PBEsol with a finer k-mesh on r2SCAN+rVV10 geometries gives a shorted capacitor of polar (Pca21) Hf0.5Zr0.5O2 (001) between W(110) electrodes (8 cation planes thick, ordered alloy, bcc W strained to fit the film, abrupt single-domain model, polarization counted from cubic fluorite, with 1/2 F added for each outermost cation at its top interface, at the bottom electrode) (remark: the same calculation in r2SCAN+rVV10 missed its lab check; includes any change in the interface's bonding) a change in the interfacial barrier E_C − E_F on ferroelectric switching (P away from minus toward the electrode) of -0.39 eV.